{"formula": "Cu7Al6", "sg": "R-3m", "case": "substitutional Ag on the Cu site (AgCu) (12-fold site), 1 in every 28 substituted", "xc": "r2SCAN", "remark": "doubtful", "substitution energy E_sub [eV]": 0.82}